Simulation summary

rev-vdW-DF2 run on CN-covered Si/Ti-terminated Ti5Si3(0001), 1.44 nm² cell (remark: the surface itself rearranges; at best metastable in rev-vdW-DF2; lies above a mixture of thinner and denser layers in rev-vdW-DF2) finished: work function at a coverage of 10.4 per nm² = 6.48 eV, average Bader charge per adsorbate at a coverage of 10.4 nm⁻² = -1.63 e
rev-vdW-DF2 run on CH3C-covered Co/Si-terminated CoSi2(110), 1.21 nm² cell (remark: the surface itself rearranges; a forced packing, past saturation) finished: work function at a coverage of 10.7 per nm² = 3.31 eV, average Bader charge per adsorbate at a coverage of 10.7 nm⁻² = -1.47 e
RPBE//r2SCAN+rVV10 run on TaN(100) slab (cubic polymorph), initially bare, with F surface coverage of 15.6 atoms per square nanometre, 0.77 nm² cell (remark: a rebuilt layer, which a real surface needn't reach; r2SCAN+rVV10's magnetism here may be an artefact; the slab may be too thin; the starting surface has a lower form) finished: WF = 5.03 eV, work function change relative to the unmodified surface = 2.09 eV
RPBE on rescaled r2SCAN geometries run on cubic Rh (Fm-3m), free-standing 0.8 nm diameter [111] nanowire, 24 atoms per repeat (remark: this method missed its lab check on elements' work functions) finished: work function Φ = 4.20 eV
rev-vdW-DF2 run on an adlayer of atomic N on Ni-terminated δ-Ni2Si(100) (axes b < a < c), 1.05 nm² cell (remark: the surface itself rearranges; may be far too high, as forms that rebuild the surface were set aside) finished: work function at a coverage of 7.6 per nm² = 5.29 eV, average Bader charge per adsorbate at a coverage of 7.6 nm⁻² = -1.55 e, work function at a coverage of 9.6 per nm² = 5.35 eV, average Bader charge per adsorbate at a coverage of 9.6 nm⁻² = -1.56 e
rev-vdW-DF2 run on lone platinum atom on a free-standing one-layer 1H-NbS2 membrane with one vacant S column (two S atoms missing), where it lands, in a periodic sheet of 46 atoms finished: φ on the metal-atom side = 6.01 eV
rev-vdW-DF2 run on Al(CH3) adlayer on the Al-terminated RuAl(100) surface, 1.07 nm² cell finished: work function at a coverage of 0.9 per nm² = 3.70 eV, average Bader charge per adsorbate at a coverage of 0.9 nm⁻² = -0.54 e, work function at a coverage of 4.7 per nm² = 4.12 eV, average Bader charge per adsorbate at a coverage of 4.7 nm⁻² = -0.04 e, work function at a coverage of 6.5 per nm² = 4.33 eV, average Bader charge per adsorbate at a coverage of 6.5 nm⁻² = -0.01 e
PBEsol on rescaled r2SCAN geometries run on cubic W (Im-3m), free-standing 1.83 nm thick (111) film, 20 atomic layers (remark: this method missed its lab check on elements' work functions) finished: work function Φ = 4.25 eV
rev-vdW-DF2 run on an adlayer of atomic C on Ru/Si-terminated CsCl-type RuSi(110), 0.97 nm² cell finished: work function at a coverage of 1.0 per nm² = 5.11 eV, average Bader charge per adsorbate at a coverage of 1.0 nm⁻² = -1.91 e, work function at a coverage of 4.1 per nm² = 4.84 eV, average Bader charge per adsorbate at a coverage of 4.1 nm⁻² = -2.04 e
rev-vdW-DF2 run on SiH3* on Mo(111), 1.2 nm² cell (remark: lies above a mixture of thinner and denser layers in rev-vdW-DF2) finished: work function at a coverage of 4.2 per nm² = 4.30 eV, average Bader charge per adsorbate at a coverage of 4.2 nm⁻² = -0.61 e
PBEsol on rescaled r2SCAN geometries run on cubic Al (Fm-3m), free-standing 0.23 nm thick (111) film, 1 atomic layer (remark: this method missed its lab check on elements' work functions) finished: work function Φ = 4.41 eV
r2SCAN+rVV10 run on single Ni atom on suspended single-layer 1T-TiS2 with one V_S in the top face, where it lands from above, in a periodic sheet of 47 atoms finished: φ on the metal-atom side = 5.53 eV
r2SCAN+rVV10 run on Fe grown pseudomorphically on TiN(111), with O filling all sites of the next N layer, 1 monolayer (remark: an idealized termination) finished: WF = 4.31 eV, min. distance, first deposited layer to substrate oxygen atoms = 1.91 Å, Bader charge per atom in the first layer = 0.35 e, abs(m_s) per atom in the topmost layer, Hirshfeld partitioning = 3.49 μ_B, ε_d − E_F (top layer) = -1.76 eV
r2SCAN+rVV10 run on pseudomorphic Rh overlayer on Ag(111), 2 monolayers finished: WF = 4.79 eV, min. distance, first deposited layer to substrate silver atoms = 2.83 Å, Bader charge per atom in the first layer = 0.00 e, abs(m_s) per atom in the topmost layer, Hirshfeld partitioning = 1.48 μ_B, ε_d − E_F (top layer) = -1.69 eV
r2SCAN+rVV10 run on pseudomorphic Mo on bare TiN(100), 3 monolayers finished: WF = 4.13 eV, min. distance, first deposited layer to substrate nitrogen atoms = 2.08 Å, Bader charge per atom in the first layer = 0.06 e, abs(m_s) per atom in the topmost layer, Hirshfeld partitioning = 0.60 μ_B, ε_d − E_F (top layer) = -0.14 eV
rev-vdW-DF2 run on NH3-covered Hf/N-terminated HfN(100), 1.03 nm² cell (remark: the program warned about an electronic state) finished: work function at a coverage of 1.0 per nm² = 2.56 eV, average Bader charge per adsorbate at a coverage of 1.0 nm⁻² = -0.03 e, work function at a coverage of 1.9 per nm² = 2.42 eV, average Bader charge per adsorbate at a coverage of 1.9 nm⁻² = -0.05 e, work function at a coverage of 2.9 per nm² = 2.46 eV, average Bader charge per adsorbate at a coverage of 2.9 nm⁻² = -0.09 e
rev-vdW-DF2 run on AlCl* on Ru(0001), 1.02 nm² cell (remark: lies above a mixture of thinner and denser layers in rev-vdW-DF2) finished: work function at a coverage of 2.9 per nm² = 6.03 eV, average Bader charge per adsorbate at a coverage of 2.9 nm⁻² = 0.99 e, work function at a coverage of 3.9 per nm² = 5.18 eV, average Bader charge per adsorbate at a coverage of 3.9 nm⁻² = 0.97 e, work function at a coverage of 5.9 per nm² = 5.54 eV, average Bader charge per adsorbate at a coverage of 5.9 nm⁻² = 0.99 e
r²SCAN run on orthorhombic PtSi (Pnma), free-standing 1.03 nm diameter [010] nanowire, 20 atoms per repeat, as Pt10Si10 (remark: this method missed its lab check on elements' work functions) finished: work function Φ = 4.83 eV
r2SCAN+rVV10 run on pseudomorphic Mg on Mo(100), 2 monolayers (remark: the slab's magnetism may be an artefact) finished: WF = 3.53 eV, min. distance, first deposited layer to substrate molybdenum atoms = 2.86 Å, abs(m_s) per atom in the topmost layer, Hirshfeld partitioning = 0.00 μ_B
rev-vdW-DF2 run on an adlayer of atomic H on Si-terminated C49-TiSi2(021) (axes a < c < b), 1.36 nm² cell finished: work function at a coverage of 0.7 per nm² = 4.88 eV, average Bader charge per adsorbate at a coverage of 0.7 nm⁻² = -0.62 e, work function at a coverage of 2.2 per nm² = 4.73 eV, average Bader charge per adsorbate at a coverage of 2.2 nm⁻² = -0.62 e, work function at a coverage of 3.7 per nm² = 4.57 eV, average Bader charge per adsorbate at a coverage of 3.7 nm⁻² = -0.63 e
rev-vdW-DF2 run on NH3-covered Co/Si-terminated CoSi(100), 1.17 nm² cell finished: work function at a coverage of 0.9 per nm² = 4.02 eV, average Bader charge per adsorbate at a coverage of 0.9 nm⁻² = 0.13 e, work function at a coverage of 3.4 per nm² = 2.52 eV, average Bader charge per adsorbate at a coverage of 3.4 nm⁻² = 0.07 e, work function at a coverage of 5.1 per nm² = 2.23 eV, average Bader charge per adsorbate at a coverage of 5.1 nm⁻² = 0.02 e
rev-vdW-DF2 run on an adlayer of CH on Si-terminated tetragonal MoSi2(112), 1.24 nm² cell (remark: the surface itself rearranges) finished: work function at a coverage of 4.8 per nm² = 4.05 eV, average Bader charge per adsorbate at a coverage of 4.8 nm⁻² = -1.76 e, work function at a coverage of 6.5 per nm² = 3.90 eV, average Bader charge per adsorbate at a coverage of 6.5 nm⁻² = -1.75 e, work function at a coverage of 8.1 per nm² = 3.85 eV, average Bader charge per adsorbate at a coverage of 8.1 nm⁻² = -1.76 e
PBEsol on rescaled r2SCAN geometries run on cubic Ir (Fm-3m), free-standing 1.36 nm thick (110) film, 10 atomic layers (remark: this method missed its lab check on elements' work functions) finished: work function Φ = 5.07 eV
r²SCAN run on Cu (Fm-3m), free-standing 1.02 nm diameter [110] nanowire, 18 atoms per repeat (remark: this method missed its lab check on elements' work functions) finished: work function Φ = 4.42 eV
PBEsol on rescaled r2SCAN geometries run on cubic TiN (Fm-3m), free-standing 0.75 nm diameter [110] nanowire, 14 atoms per repeat, as Ti7N7 (remark: this method missed its lab check on elements' work functions) finished: work function Φ = 3.81 eV
r2SCAN+rVV10 run on pseudomorphic Os on Ag(111), 2 monolayers finished: WF = 5.07 eV, min. distance, first deposited layer to substrate silver atoms = 2.88 Å, Bader charge per atom in the first layer = 0.05 e, abs(m_s) per atom in the topmost layer, Hirshfeld partitioning = 0.00 μ_B, ε_d − E_F (top layer) = -1.77 eV
RPBE on rescaled r2SCAN geometries run on Os (P63/mmc), free-standing 2.12 nm diameter [2-1-10] nanowire, 69 atoms per repeat (remark: this method missed its lab check on elements' work functions) finished: work function Φ = 4.96 eV
r2SCAN+rVV10 run on pseudomorphic Re overlayer on Pt(100), 3 monolayers finished: WF = 4.77 eV, min. distance, first deposited layer to substrate platinum atoms = 2.72 Å, Bader charge per atom in the first layer = 0.35 e, abs(m_s) per atom in the topmost layer, Hirshfeld partitioning = 0.00 μ_B, ε_d − E_F (top layer) = -0.72 eV
RPBE on rescaled PBEsol geometries run on cubic CoAl (Pm-3m), free-standing 0.8 nm thick (110) film, 4 atomic layers, with 8.9 F atoms/nm² adsorbed in an ordered layer on the top face (remark: this method missed its lab check on elements' work functions) finished: WF (avg. of top and bottom faces) = 4.87 eV
r²SCAN run on cubic Al3Sc (Pm-3m), free-standing 0.55 nm diameter [110] nanowire, 8 atoms per repeat, as Al6Sc2 (remark: this method missed its lab check on elements' work functions) finished: work function Φ = 3.47 eV
rev-vdW-DF2 run on Nb adlayer on the Si-terminated NbSi2(10-12) surface, 1.53 nm² cell (remark: the surface itself rearranges; lies above a mixture of thinner and denser layers in rev-vdW-DF2; may be far too high, as forms that rebuild the surface were set aside) finished: work function at a coverage of 14.3 per nm² = 3.98 eV, average Bader charge per adsorbate at a coverage of 14.3 nm⁻² = 0.29 e
rev-vdW-DF2 run on adlayer of TiCp on Al-terminated γ-TiAl(110), 1.37 nm² cell finished: work function at a coverage of 3.7 per nm² = 3.80 eV, average Bader charge per adsorbate at a coverage of 3.7 nm⁻² = 0.33 e, work function at a coverage of 4.4 per nm² = 3.91 eV, average Bader charge per adsorbate at a coverage of 4.4 nm⁻² = 0.30 e